First-principles data

Calculations on Fe2Co3Ga (space group P-3m1) with r2SCAN (remark: metallic, and in good metals electrons carry most of the heat) yield a bulk over shear modulus of 1.85, a longitudinal sound speed of 6.43 km/s, a transverse sound speed of 3.60 km/s, a mean sound speed of 4.01 km/s, a Debye temperature of 530 K and a minimum lattice thermal conductivity of 1.5 W/(m K).

With r2SCAN, we obtain for Ti6RuZn5 (space group Cmmm) (remark: metallic, and in good metals electrons carry most of the heat) a bulk over shear modulus of 2.14, a longitudinal sound speed of 5.87 km/s, a transverse sound speed of 3.15 km/s, a mean sound speed of 3.52 km/s, a Debye temperature of 424 K and a minimum lattice thermal conductivity of 1.1 W/(m K).

Calculations on Hf6InBi (space group Pm-3) with r2SCAN (remark: metallic, and in good metals electrons carry most of the heat) yield a bulk over shear modulus of 3.35, a longitudinal sound speed of 3.43 km/s, a transverse sound speed of 1.58 km/s, a mean sound speed of 1.78 km/s, a Debye temperature of 190 K and a minimum lattice thermal conductivity of 0.47 W/(m K).

With r2SCAN, we obtain for La2Ni3CuAs4 (space group P-4m2) (remark: metallic, and in good metals electrons carry most of the heat) a bulk over shear modulus of 2.16, a longitudinal sound speed of 4.92 km/s, a transverse sound speed of 2.63 km/s, a mean sound speed of 2.94 km/s, a Debye temperature of 339 K and a minimum lattice thermal conductivity of 0.85 W/(m K).

Calculations on YNiCu (space group Pmma) with r2SCAN (remark: metallic, and in good metals electrons carry most of the heat) yield a bulk over shear modulus of 4.13, a longitudinal sound speed of 4.39 km/s, a transverse sound speed of 1.88 km/s, a mean sound speed of 2.12 km/s, a Debye temperature of 243 K and a minimum lattice thermal conductivity of 0.67 W/(m K).

Calculations on C4H10N4O6 (space group P21/c) with r2SCAN+rVV10 yield a bulk over shear modulus of 2.35, a longitudinal sound speed of 4.47 km/s, a transverse sound speed of 2.33 km/s, a mean sound speed of 2.61 km/s, a Debye temperature of 382 K and a minimum lattice thermal conductivity of 1.2 W/(m K).

With r2SCAN, we obtain for Ca2Ir2GaAl3 (space group Cm) (remark: metallic, and in good metals electrons carry most of the heat) a bulk over shear modulus of 1.53, a longitudinal sound speed of 4.29 km/s, a transverse sound speed of 2.53 km/s, a mean sound speed of 2.81 km/s, a Debye temperature of 308 K and a minimum lattice thermal conductivity of 0.71 W/(m K).

With r2SCAN+rVV10, we obtain for Tl3SbS3 (space group R3m) a bulk over shear modulus of 2.24, a longitudinal sound speed of 2.34 km/s, a transverse sound speed of 1.24 km/s, a mean sound speed of 1.39 km/s, a Debye temperature of 136 K and a minimum lattice thermal conductivity of 0.29 W/(m K).

With r2SCAN+rVV10, we obtain for NiPt3Se8 (space group R-3m) (remark: metallic, and in good metals electrons carry most of the heat) a bulk over shear modulus of 2.08, a longitudinal sound speed of 2.94 km/s, a transverse sound speed of 1.59 km/s, a mean sound speed of 1.77 km/s, a Debye temperature of 189 K and a minimum lattice thermal conductivity of 0.44 W/(m K).

Calculations on HfRu5Al4 (space group P4/mmm) with r2SCAN (remark: metallic, and in good metals electrons carry most of the heat) yield a bulk over shear modulus of 2.02, a longitudinal sound speed of 6.19 km/s, a transverse sound speed of 3.38 km/s, a mean sound speed of 3.77 km/s, a Debye temperature of 465 K and a minimum lattice thermal conductivity of 1.2 W/(m K).

With r2SCAN, we obtain for CrPd6Ga (space group P4/mmm) (remark: metallic, and in good metals electrons carry most of the heat) a bulk over shear modulus of 3.28, a longitudinal sound speed of 4.74 km/s, a transverse sound speed of 2.21 km/s, a mean sound speed of 2.48 km/s, a Debye temperature of 302 K and a minimum lattice thermal conductivity of 0.85 W/(m K).

Calculations on AgZn4Sn (space group F-43m) with r2SCAN (remark: metallic, and in good metals electrons carry most of the heat) yield a bulk over shear modulus of 10.5, a longitudinal sound speed of 3.30 km/s, a transverse sound speed of 0.96 km/s, a mean sound speed of 1.09 km/s, a Debye temperature of 127 K and a minimum lattice thermal conductivity of 0.44 W/(m K).